Calculated properties

r2SCAN+rVV10 predicts that P-3m1 Ag2F(01-11) on Cmcm YBO3(100) has a shortest distance across of 2.17 Å and an interface dipole of 0.735 eV.